DFT results

| Compound | Space group | Theory | Result |
|---|---|---|---|
| MgV4O10 | Amm2 | r2SCAN+U | u_rms(Mg) along a at 298 K 0.121 angstrom; root mean square displacement (RMSD) of Mg along the crystallographic b axis at 298 K 0.083 angstrom; root mean square atomic displacement (Mg, ∥ c, 298 K) 0.092 angstrom; u_rms(V) along a at 298 K 0.070 angstrom; root mean square displacement (RMSD) of V along the crystallographic b axis at 298 K 0.084 angstrom; root mean square atomic displacement (V, ∥ c, 298 K) 0.103 angstrom |
| LaFeCo2 | R-3m | r2SCAN + spin-orbit coupling | orbital magnetic moment of iron with spins along the a axis 0.047 μB |